First-principles data

- ordered In0.8Ga0.2N (space group P2_1, No. 4): DFT (r2SCAN) electron effective mass in the lightest direction 0.05 m₀, m*e along the heaviest axis 0.05 m₀, CB to CB+1 separation ΔE at the CBM k-point 2.47 eV, smallest vertical gap to the next band up among states near the conduction band edge 2.31 eV, magnitude of the exchange splitting of the conduction band edge 0.00 eV, minimum eigenvalue of the hole effective-mass tensor 1.52 m₀